First-principles data

Rb2Cu2SSe (Amm2), in the unit cell of Cs2Cu2SSe; DFT-HSE06; calculated smallest direct gap 2.530 eV
wolframite-type GaTaO4 (P2/c), +0.5% uniaxial strain parallel to [100]; DFT-PBEsol; static dielectric constant 23
Zr2TiS5Se (Cm); r²SCAN+rVV10 (remark: doubtful); electron effective mass 0.73 m_e
SnGe2Si3N8 (R-3m); DFT-r2SCAN; lowest optical phonon at the zone centre (negative if imaginary) 180.3 cm⁻¹; mean lattice thermal conductivity at 300 K 36.61 W/(m K); lattice thermal conductivity across the c axis at 300 K 34.95 W/(m K); lattice thermal conductivity along the c axis at 300 K 39.93 W/(m K); mean lattice thermal conductivity at 300 K with a single isotope of each element 38.73 W/(m K)
Sc2TaAsO8 (Cmmm); SevenNet-l3i5 (machine-learned potential); shear modulus (Hill average) 93.58 GPa; Young's modulus (Hill average) 241.1 GPa; Poisson's ratio (Hill average) 0.288; longitudinal speed of sound in a polycrystal 7.438 km/s; transverse speed of sound in a polycrystal 4.057 km/s; elastic Debye temperature 596.3 K
SnZrCl6 (R-3); PET-OMAD-S (machine-learned potential); elastic constant C44 15.04 GPa; Poisson's ratio (Hill average) 0.212; longitudinal speed of sound in a polycrystal 2.934 km/s; transverse speed of sound in a polycrystal 1.774 km/s; elastic Debye temperature 193.9 K
B2PSb (R3m); DFT (LDA); calculated smallest direct gap 1.052 eV
BaGeAs2O8 (C2/m); DFT-HSE06; calculated smallest direct gap 5.173 eV
AuZn4 (I4/mmm); HISS; calculated band gap 0.0 eV
NaCu2Ag3Cl6 (C2); PET-OMat-S (machine-learned potential); bulk modulus 32 GPa
MoNi (Pmma); DFT (LDA); formation energy -0.1 eV/atom
Y2PtAu (P4/mmm); DFT-PBEsol; shear modulus (Hill average) 37.29 GPa; Young's modulus (Hill average) 100.3 GPa; elastic constant C11 159.8 GPa; elastic constant C12 81.42 GPa; elastic constant C13 84.82 GPa; elastic constant C33 147.4 GPa
Cr3Si (Fm-3m); PBEsol+DMFT; largest lasting moment of a d shell in the paramagnet 0.633 μB; largest instantaneous moment of a d shell 2.116 μB; mass enhancement of the quasiparticles 1.641
Li2BeSiTe4 (I-4); DFT-PBEsol; calculated band gap 1.4 eV
InGa4PAs4 (R3m); GFN1-xTB (tight binding) (remark: without LO-TO splitting); highest zone-center phonon 325 cm-1
zinc blende AlAs, (111) plane strained biaxially by -2%; PBEsol+D4; lowest optical phonon at the zone centre (negative if imaginary) 369.7 cm⁻¹; mean electronic relative permittivity 9.317; long-wavelength refractive index (mean over directions) 3.052; birefringence (extraordinary less ordinary index) 0.040 [lab value: unstrained AlAs (zincblende, F-43m): electronic permittivity 8.18, refractive index 3.3 (wavelength between 540 and 590 nm)]
CaScTeSe (R3m); rev-vdW-DF2; formation energy -1.6 eV/atom
Ti3Ag (Pm-3n), (001) plane strained biaxially by -3%; DFT-r2SCAN; lowest optical phonon at the zone centre (negative if imaginary) 119.2 cm⁻¹
Ag2SiSe3 (Cmc21); DFT-r2SCAN; volume 25 Å³/atom
Sr2ScNbO6 (Fm-3m); MACE-MPA-0 (machine-learned potential); volume 14 Å³/atom
Pd3Se2 (R32); DFT-r2SCAN; resistivity at 300 K 26 μΩ cm
wurtzite CdSe (P63mc), under 2 GPa pressure; GLLB-SC; calculated band gap 1.6 eV [lab value: CdSe (hexagonal, P63mc) at ambient pressure: band gap 1.74 eV]
SbInO3 (R3c); DFT-r2SCAN (remark: doubtful); lowest optical phonon at the zone centre (negative if imaginary) 31.46 cm⁻¹; mean electronic relative permittivity 4.095; long-wavelength refractive index (mean over directions) 2.024; birefringence (extraordinary less ordinary index) -0.066
BeCdSi2P4 (I-4); DFT-PBEsol; hole mass (harmonic mean over directions) 0.304 m_e; shear modulus (Hill average) 52.13 GPa; Young's modulus (Hill average) 130.9 GPa; elastic constant C11 137.9 GPa; elastic constant C12 62.51 GPa